First-principles data

hydroxylated (0001)-oriented α-Al2O3 slab with 5.1 singly coordinated and 5.1 bridging OH groups per nm², C atom (bonded to 3 H and C; 1.8 Å above the adsorbate-free surface's top heavy atom) of intact adsorbed acetylacetone (enol), adsorption density 0.73 nm⁻² / HSE06 ΔSCF on r²SCAN+rVV10 geometries (remark: not checked against measurements; a bond of the surface opens) / ΔBE(C 1s) vs. C bonded to 3 H and C in Hacac(g) (heavy neighbor at 1.50 Å): 0.51 eV
Ta48C12N40 (amorphous), melt-quench model, fixed atomic positions / r²SCAN + Kubo-Greenwood on PBEsol geometries (remark: this method missed its lab check on glasses; the true value may be far higher, owing to localization; some light atoms bonded to each other; a learned potential made the glass) / resistivity at 0 K: 313 μΩ-cm
bare W(110), surface W atom (bonded to 10 W, and to N of the adsorbate; level with the adsorbate-free surface's top heavy atom; one of 3 alike) beside the adsorbed product of the step NMe2* → NMe* + CH3* (earlier: NMe2 is adsorbed alone), coverage 0.88 per nm² / PBEsol ΔSCF on r²SCAN+rVV10 geometries (remark: its lab check passed, but had no case like this; the product may have lower forms) / BE(W 4f7/2) relative to the Fermi edge with single-line experimental calibration: 31.34 eV / W 4f7/2 CLS relative to the substrate component: -0.06 eV
sphalerite ZnSe, selenium divacancy, charge-state-specific ground-state geometry / DD-r²SCAN (remark: the pair may not be bound; not checked against measurements) / P_min (q = +4, E_F at VBM), lowest principal value of the elastic dipole tensor P_ij (P > 0 for expansion): 22.4 eV / P_2 (principal elastic dipole components ordered P_1 ≤ P_2 ≤ P_3, positive = expansive), q = +4, E_F = E_VBM: 23.3 eV / most positive principal value of the elastic dipole tensor for charge state +4, Fermi level pinned at the VBM (positive for an expansive defect): 23.8 eV
AlTi (P4/mmm), suspended (111)-oriented film, 1.16 nm in thickness,, 5-atomic-layer film, indexed in the four-atom cell setting / DFT (r2SCAN) (remark: magnetic here, unlike the bulk, perhaps spuriously) / electronic density of states at the Fermi energy, N(E_F): 0.481 states/(eV atom)
Ca-Hf co-doped wurtzite AlN with 8.33% Ca and 8.33% Hf on the cation sites, (0001)-oriented film at +3% epitaxial strain, biaxial, one Al40Ca4Hf4N48 special quasirandom structure, uniform switching through the hexagonal layered (h-BN-type) phase / r²SCAN+rVV10 (remark: this method missed its lab check; real films switch at far lower fields) / intrinsic coercive field for forward switching, from the steepest slope of the energy path: 19.1 MV/cm / intrinsic coercive field from the maximum slope of the switching path, backward: 18.5 MV/cm
rutile SnO2 (P4_2/mnm), Co incorporated on the Sn sublattice, charge 0, spin 1/2, about D2h symmetry, nucleus: Sn with 6 O at 2.05 to 2.08 Å, 3.15 Å from the atom with the most spin, mean of 2 alike / r²SCAN on HSE06 geometries (remark: the isotropic part lacks core polarization) / isotropic ¹¹⁹Sn hyperfine coupling constant A_iso: 56.2 MHz / ¹¹⁹Sn dipolar hyperfine coupling T (A∥ = a_iso + 2T): -0.74 MHz
α-cristobalite SiO2(101) surface with 4.9 single silanol groups per nm², band of the Si-O stretch of O bonded to Mg and Si (the higher in wavenumber of 2 such; one mode per cell) at the reacting site before the step Mg-O-H* + Hf(NMe2)4 → Mg-O-Hf(NMe2)3* + HNMe2 (earlier: MgCp2 binds at O-H and loses Cp as CpH, then H2O replaces the grafted group's Cp with OH, releasing CpH), computational cell 1.6 nm² in area / r²SCAN+rVV10 (remark: other bonds also changed, which the equation doesn't show) / average interatomic distance in the bonds that stretch: 1.575 angstrom / Cartesian interatomic force constant along the bond: 35.7 eV/Å²
hydroxylated m-HfO2(-111) (2.3 terminal OH and 2.3 μ-OH per nm²), loss peak (mostly the O-H stretch of OH bonded to Hf) in the infrared difference spectrum (after less before, reacting groups only, field normal to the surface, 20 cm-1 line width) of the step O-H* + Ru(EtCp)(dmpd) → O-Ru(EtCp)* + Hdmpd (dmpd = 2,4-dimethylpentadienyl), computational cell 1.3 nm² in area / r²SCAN+rVV10 (remark: such values missed their lab check in r2SCAN+rVV10; the product may have lower forms) / band position (harmonic approximation): 3809 cm^-1
amorphous InGaZnO4 surface carrying 6.9 × 10¹⁴ OH/cm², band of the rock of SiH3 bonded to O (mixed with the skeletal bend at SiH3 bonded to O; 2 modes per cell) at the reacting site before the step O-SiH3* + H2O → O-SiH2(OH)* + H2 (earlier: SiH3(NiPr2) binds at O-H and loses NiPr2 as HNiPr2), computational cell 1.2 nm² in area / r²SCAN+rVV10 (remark: not checked against measurements; one small patch, and a learned potential made the glass) / absolute IR intensity A per cell (E-field perpendicular to the surface): 30 km/mol
non-crystalline In–Ga–Zn oxide with [In]:[Ga]:[Zn] = 4:1:1, O atom (bonded to 2 In and 2 Ga; 3.98 Å from the defect) at two interstitial H from a split H2 (charge 0; as one H on metal and a hydroxyl; the metals nearest to either H are In at 1.8 Å, In at 2.6 Å, In at 2.6 Å, In at 2.6 Å and In at 2.7 Å) / HSE06 on r²SCAN geometries (remark: such values missed their lab check; a learned potential made the glass) / C_Q(¹⁷O): 3.05 MHz
alpha-Bi2Te3, Ta incorporated on the Bi sublattice, using elemental reference phases for the atomic chemical potentials / r²SCAN+rVV10 with HSE06 band edges (remark: not checked against measurements) / defect formation enthalpy with the Fermi energy at midgap: 0.51 eV / ground-state defect charge for E_F − E_V = E_g/2: 2 e
reaction Ti(CH3CH(CH3)O)* + H* → Ti* + CH3CH(CH3)OH* on Si/Ti-terminated Ti5Si3(0001) / harmonic transition-state theory on rev-vdW-DF2 (remark: this method missed its lab check on barriers; the program warned about an electronic state; the saddle is only one stage's, and another may be higher; DFT didn't follow the whole path) / log₁₀(k_1/s⁻¹), forward step, per site with θ = 1 for each adsorbed reactant, T = 200 °C: -13.9 / log₁₀(k_1/s⁻¹), forward step, per site with θ = 1 for each adsorbed reactant, T = 300 °C: -8.9 / log₁₀(k_1/s⁻¹), forward step, per site with θ = 1 for each adsorbed reactant, T = 400 °C: -5.4 / log10(k_rev/s⁻¹) at 300 °C, per site at unit coverages: 13.1
palladium cluster containing 5 atoms, supported on aluminum(111), most stable structure located, not reacted with the substrate / DFT (PBEsol) (remark: the same calculation in r2SCAN+rVV10 missed its lab check; a larger cell may hold a lower, longer shape; rests on an intact structure that is metastable against reacting with the surface) / −E_form per atom of the adsorbed cluster, relative to isolated adatoms (positive = stable): 0.22 eV / reaction energy for cluster(N) → cluster(N−1) + isolated adatom, all adsorbed: 0.32 eV / ΔE per atom relative to bulk metal: -0.45 eV / average binding energy per atom of the supported cluster, free-atom reference (positive = bound): 4.90 eV / dissociation energy into adsorbed 3-atom and 2-atom clusters: 0.43 eV
bixbyite In2O3 (Ia-3), pair made of Si incorporated on the In sublattice and Ga incorporated on the In sublattice, charge +1, C1 symmetry, local vibrational mode: the highest of 4 found about its light atoms, mainly a stretch of O-Si / RPBE at r²SCAN's lattice (remark: its lab check passed, but had no case like this) / harmonic wavenumber ν̃: 786 cm^-1
otherwise H-terminated Si(110), band of the Si-H stretch of SiH bonded to Ge and two Si (one mode per cell) beside the reacting site before the step BH3(g) → BH2* + H* (at two bonded surface atoms (bare Ge and bare Ge)), computational cell 1.3 nm² in area / DFT (PBEsol) / band position (harmonic approximation): 2061 cm^-1
free-standing (111) slab of nonpolar orthorhombic (Pbcn) Hf0.5Zr0.5O2 with 5 cation layers, indexed with a 4.9 × 5.7 × 5.2 Å unit cell, Hf and Zr alternating plane by plane, lateral cell vectors relaxed, areas per the as-cut cell, unpassivated faces / r²SCAN+rVV10 (remark: not checked against measurements; the film left that phase as it relaxed, and what it became depends on the search) / cation-plane spacing d(1–2), numbered from the outermost plane, mean of top and bottom: 3.497 angstrom / cation-plane spacing d(2–3), numbered from the outermost plane, mean of top and bottom: 3.508 angstrom
beta-Ga2O3 (C2/m), C on O's site next to a vacancy of O, on the O site with 3 Ga neighbours at a mean 1.91 Å and the O site with 4 Ga neighbours at a mean 2.01 Å, net spin 0 μB at charge 0 and 1 μB at charge -1 / HISS (remark: one charge is never the lowest (negative U); one vibration describes it poorly; such values missed their lab check) / S (q = 0, from the q = -1 geometry): 99 / energy of the effective phonon mode at charge 0, 1D configuration coordinate for the 0/-1 transition: 16 meV / energy of the effective phonon mode at charge -1, 1D configuration coordinate for the 0/-1 transition: 24 meV
bare Ta(110) slab, intact adsorbed SiMe3Cl, adsorption density 0.81 nm⁻² / r²SCAN on r²SCAN+rVV10 geometries (remark: at best metastable, as a reacted form is lower) / work function with the adsorbate present: 3.33 eV
MoO2I2* → MoOI2* + O* on Mo(321) with 10.8 × 10¹⁴ O atoms/cm² present beforehand, slab area 1.11 × 10⁻¹⁴ cm² per cell / RPBE//rev-vdW-DF2 (remark: the layer rearranges into a higher form than its reference, and a lower one may exist; it may split as it lands; the barrier may be far too high, as the path may not begin at the reactant's lowest pose; the saddle has no imaginary mode on a rigid slab) / energy barrier for the surface reaction from the adsorbed initial state: 0.66 eV
monoclinic ZrO2 (P21/c), Ir on Zr's site, net spin 3 μB at charge +2 and 2 μB at charge +1 / hybrid DFT (HSE06) (remark: the spin is unsure; such values missed their lab check) / lattice relaxation energy in charge state +2, starting from the relaxed structure of charge state +1: 0.81 eV / S (q = +2, from the q = +1 geometry): 16 / energy of the effective phonon mode at charge +2, 1D configuration coordinate for the +2/+1 transition: 43 meV / lattice relaxation energy in charge state +1, starting from the relaxed structure of charge state +2: 0.88 eV / S (q = +1, from the q = +2 geometry): 18 / energy of the effective phonon mode at charge +1, 1D configuration coordinate for the +2/+1 transition: 41 meV
In-Zn-O in the amorphous phase (In:Zn at. ratio 1:5), Zn atom (bonded to 4 O at 1.96 to 2.05 Å), quenched sample no. 5, free of defects / LAK on r²SCAN geometries (remark: such values missed their lab check; a learned potential made the glass) / nuclear quadrupole coupling constant C_Q of ⁶⁷Zn: -19.4 MHz
adlayer of chd on Ir(100), 1.19 nm² cell, chd: 1,3-cyclohexadiene / RPBE//rev-vdW-DF2 (remark: not checked against measurements) / mean adsorption energy (per adsorbate, negative for favorable adsorption) at a surface density of 0.8 nm⁻²: -1.37 eV / mean adsorption energy (per adsorbate, negative for favorable adsorption) at a surface density of 1.7 nm⁻²: -1.33 eV / mean adsorption energy (per adsorbate, negative for favorable adsorption) at a surface density of 2.5 nm⁻²: -0.79 eV / mean adsorption energy (per adsorbate, negative for favorable adsorption) at a surface density of 3.4 nm⁻²: -0.51 eV
In-Zn-O in the amorphous phase (In:Zn at. ratio 1:3), Zn atom (bonded to 4 O; 2.77 Å from the defect) at interstitial H (charge +1; as a hydroxyl; nearest metals Zn at 2.3 Å, Zn at 2.5 Å, Zn at 2.5 Å, Zn at 2.5 Å and In at 2.6 Å) / HSE06 on r²SCAN geometries (remark: such values missed their lab check; a learned potential made the glass) / nuclear quadrupole coupling constant C_Q of ⁶⁷Zn: 5.4 MHz